{"formula": "tetragonal ordered AlAs₀.₅Sb₀.₅", "sg": "P4̄m2", "case": "+2% biaxial strain in the (001) plane, other dimensions held", "xc": "rSCAN", "minimum optical phonon frequency ω_min at the Γ point (imaginary modes negative) [cm-1]": 91.10}